| Formula | Functional | Remark | Vacancy-mediated migration barrier of substitutional P on Ir sites, as an P–vacancy pair [eV] |
|---|---|---|---|
| intragranular diffusion of P in bulk Ir | RPBE | the same calculation in r2SCAN missed its lab check | 1.40 |